Simulation summary

PBEsol on HSE06 geometries run on AlN, Zn–Be complex (ZnAl–BeAl), charge +1, spin 3/2, about Cs symmetry, nucleus: Al with 4 N at 1.87 to 1.89 Å, 1.89 Å from the atom with the most spin (remark: a lower, rearranged state exists; a state with opposed spins is lower; the ground state is unsure; not a gapped ground state in this method; the isotropic part lacks core polarization) finished: ²⁷Al isotropic hyperfine coupling constant = -6.17 MHz, b(²⁷Al) = (A∥ − A_iso)/2 = 0.24 MHz
r2SCAN on HSE06 geometries run on corundum (Al2O3), Pb substituting for Al (PbAl), charge 0, spin 1/2, about C3 symmetry, nucleus: Al with 6 O at 1.82 to 1.99 Å, 2.95 Å from the atom with the most spin, mean of 3 alike (remark: the isotropic part lacks core polarization) finished: ²⁷Al isotropic hyperfine coupling constant = -4.46 MHz, b(²⁷Al) = (A∥ − A_iso)/2 = 0.33 MHz